Simulation summary

1. BaIrNiAs2 (space group I-4m2): HSEsol+SOC average DOS within approximately ±0.2 eV of the Fermi level 0.571 states/eV per atom